Simulation summary

r²SCAN run on sp²-bonded a-BN with one extra La atom, in the +3 charge state, mean over the most stable site of each cell (remark: this method missed its lab check; the glass is a bond-switching model) finished: distance between La and the closest atom = 2.42 angstrom
r²SCAN run on single La impurity in phosphosilicate glass at 1 P : 8 Si, in the +3 charge state, mean over the most stable site of each cell (remark: this method missed its lab check; the glass is a bond-switching model) finished: distance between La and the closest atom = 2.23 angstrom